Calculations on the aqueous cleavage of the Si-O bond of Si(OSi(OH)3)2F-OSi(OH)3 (a cluster model of SiO2) by OH⁻ (3 extra explicit H2O, [etchant] = 1 M, associative alternative to the lowest pathway found) with r2SCAN-D4/SMD//B3LYP-D4 (remark: this method missed its lab check) yield a ΔG‡(25 °C, largest rise from reactants or any earlier minimum) of 58.0 kJ/mol.
With r2SCAN with half a core hole, we obtain for an O atom (neighbours Zn at 1.93 Å (which has 4 O), Zn at 1.99 Å (4 O), Zn at 2.04 Å (4 O), Zn at 2.07 Å (5 O)) in non-crystalline In-Zn oxide of metal composition In:Zn = 1:5 (quenched structure 2, no defects, broadening of 1 eV, energy axis shifted so the ZnO peak matches experiment) (remark: not checked against measurements; a learned potential made the glass) an O K-edge absorption cross section at the 1st of 5 peaks of 0.93 Mb, an absolute height of the 2nd of 5 peaks in the oxygen K-edge absorption spectrum of 1.05 Mb, a σ_peak (O K-edge XAS, peak 3 of 5) of 1.08 Mb, an O K-edge absorption cross section at the 4th of 5 peaks of 0.86 Mb and an O K-edge absorption cross section at the 5th of 5 peaks of 0.48 Mb.
With HSE06 (relaxed in HSE06), we obtain for H interstitial in an amorphous In-Si mixed oxide (In:Si = 14:1 by moles of metal) (remark: a learned potential made the glass; not checked against measurements; the RPA puts such levels lower in energy; some of its traps are shallow in r2SCAN, and may ionise in a larger cell) a sample-to-sample standard deviation of the ε(+1/-1) charge transition level, each charge state at its most stable site of 0.14 eV.
With r²SCAN, we obtain for migration of the Au interstitial in niobium carbide (NbC) (Fm-3m) (remark: not checked against measurements) a migration barrier in all three dimensions of 3.64 eV, a formation energy of the highest transition state for Au migration, referenced to bulk Au of 12.26 eV, an E_int − E_min, with E_int for the true interstitial and E_min for the lowest-energy form, on a host site of 1.77 eV and a direct interstitial hopping barrier (no intermediate substitutional configuration) of 1.87 eV.
With RPBE on rescaled r2SCAN geometries, we obtain for H in an interstitial position in tantalum nitride (Ta4N3) (I4/mmm) (in equilibrium with H2 at 1 bar, compound phases excluded) (remark: not checked against measurements) a log10 of the hydrogen solubility (atoms per host atom) at 100 °C of -4.2, a log10 of the hydrogen solubility (atoms per host atom) at 400 °C of -4.1 and a log10 of the hydrogen solubility (atoms per host atom) at 800 °C of -3.9.
With HSE06 ΔSCF on r2SCAN+rVV10 geometries, we obtain for a C atom (in a molecule with no bond to the surface; bonded to 3 H and C; one of 2 alike) of intact adsorbed 3-hexyne on hydroxylated α-Al2O3(0001) (15.3 bridging OH/nm²) (coverage = 0.73/nm2) (remark: not checked against measurements) a core-level C 1s binding-energy shift (relative to C bonded to 3 H and C in gaseous hexyne) of -0.96 eV.
With r²SCAN, we obtain for antipolar orthorhombic (Pbca) HfO2 doped with 6.25 cat.% Sr, charge-compensated by oxygen vacancies on 3.12% of the O sites (film constrained in plane to the (001) net of the polar phase, biaxially strained by +2%, own lowest-energy orientation, alloy modeled by one Hf30Sr2O62 SQS) (remark: not checked against measurements) a smallest of the three pseudocubic lattice parameters of 4.980 Å, a length of the middle pseudocubic axis of 5.136 Å and a max(a_pc, b_pc, c_pc) of 5.379 Å.
Calculations on H on TaSi2(10-12), Si-terminated and precovered with 13.8 H adatoms/nm² (slab cell with a surface area of 1.53 nm²) with rev-vdW-DF2 (remark: the surface itself rearranges) yield a sum of net atomic Bader charges over the adsorbate of -0.59 e, a change in surface work function after adsorption of -0.06 eV and a highest-frequency harmonic mode of the adsorbate of 1582 1/cm.